DFT results

Calculations on Sc3Co2Ge3 in Cmcm, no. 63 with r2SCAN meta-GGA yield an enthalpy of formation of -0.73 eV per atom. With r2SCAN+rVV10, we obtain for CuSe3Br in Pmna, no. 53 an enthalpy of formation of -0.18 eV per atom. With r2SCAN meta-GGA, we obtain for Zr9TiIn2 in Pmmm, no. 47 an enthalpy of formation of -0.16 eV per atom. Calculations on X2-scandium monosilicate with PBE0 yield an enthalpy of formation of -3.45 eV per atom.